reaction Mo(CH2CHCH2)Cp(CO)2* + O* → Mo(CH2CHCH2)(CO)2* + cyclo[CH(O)CHCHCHCH]* on Mo(110) precovered with 4.6 O per nm², lateral cell area: 1.75 nm² by harmonic transition-state theory on optB88-vdW//rev-vdW-DF2 (remark: the same calculation in rev-vdW-DF2 missed its lab check on clean surfaces' barriers; the barrier may be too low, as DFT didn't follow the whole path; DFT didn't follow the whole path; may be too fast, as any rise to the separated fragments isn't counted) → log10 of the forward rate constant in s⁻¹ (200 °C, per site at unit coverages) -25.0, log10 of the forward rate constant in s⁻¹ (300 °C, per site at unit coverages) -18.4, log10 of the forward rate constant in s⁻¹ (400 °C, per site at unit coverages) -13.8
conversion of adsorbed Ir(chd) plus adsorbed O into adsorbed Ir plus adsorbed cyclo[CH(O)CHCH2CH2CHCH] on iridium (100), chd: 1,3-cyclohexadiene by harmonic transition-state theory on optB88-vdW//rev-vdW-DF2 (remark: the same calculation in rev-vdW-DF2 missed its lab check on barriers; the saddle is only one stage's, and another may be higher; DFT didn't follow the whole path) → log10 of the forward rate constant in s⁻¹ (200 °C, per site at unit coverages) -10.0, log10 of the forward rate constant in s⁻¹ (300 °C, per site at unit coverages) -6.2, log10 of the forward rate constant in s⁻¹ (400 °C, per site at unit coverages) -3.5, log10 of the backward rate constant in s⁻¹ (300 °C, per site at unit coverages) -1.2